Simulation summary

## HfZrO4 (Pc), S on O's site, polar orthorhombic phase, Hf and Zr in alternate (001) planes, charge -1, spin 1/2, on the O site with 1 Hf and 2 Zr at a mean 2.11 Å, about C1 symmetry, nucleus: Zr with 7 O at 2.01 to 2.34 Å, 3.83 Å from the atom with the most spin
HSE06 results
remark: hardly checked against measurements for such a metal; the orbital term is left out, and may be large; the isotropic part lacks core polarization
b(⁹¹Zr) (axial hf coupling, A∥ = a + 2b): 0.76 MHz

## monoclinic ZrO2 (P21/c), Nb on Zr's site next to a vacancy of O, charge -1, spin 1, on the O site with 4 Zr at a mean 2.21 Å, about C1 symmetry, nucleus: Zr with 7 O at 2.05 to 2.29 Å, 3.43 Å from the atom with the most spin
DD-PBE0 on HSE06 geometries results
remark: hardly checked against measurements for such a metal; the isotropic part lacks core polarization
b(⁹¹Zr) (axial hf coupling, A∥ = a + 2b): 0.23 MHz

## hexagonal La2O3, complex of a zirconium atom occupying a lanthanum lattice site and an aluminum atom occupying a lanthanum lattice site, charge 0, spin 1/2, about Cs symmetry, nucleus: Zr with 5 O at 2.05 to 2.34 Å and 1 Al at 3.12 Å, part of the defect and with the most spin
DD-PBE0 on HSE06 geometries results
remark: hardly checked against measurements for such a metal; this charge is never the stable one; the orbital term is left out, and may be large; the isotropic part lacks core polarization
b(⁹¹Zr) (axial hf coupling, A∥ = a + 2b): -4.94 MHz

## monoclinic HfO2, complex of a zirconium atom occupying a hafnium lattice site and a fluorine atom occupying an oxygen lattice site, charge 0, spin 1/2, on the O site with 3 Hf at a mean 2.08 Å, about C1 symmetry, nucleus: Zr with 6 O at 2.13 to 2.27 Å and 1 F at 2.22 Å, part of the defect and with the most spin
PBEsol on HSE06 geometries results
remark: hardly checked against measurements for such a metal; the orbital term is left out, and may be large; the isotropic part lacks core polarization
b(⁹¹Zr) (axial hf coupling, A∥ = a + 2b): -13.3 MHz

## zircon (ZrSiO4), complex of an oxygen vacancy defect and a fluorine atom occupying an oxygen lattice site, charge -2, spin 1/2, about Cs symmetry, nucleus: Zr with 7 O at 2.23 to 2.79 Å and 1 Si at 2.52 Å, with the most spin
PBEsol on HSE06 geometries results
remark: hardly checked against measurements for such a metal; the orbital term is left out, and may be large; the isotropic part lacks core polarization
b(⁹¹Zr) (axial hf coupling, A∥ = a + 2b): 14.9 MHz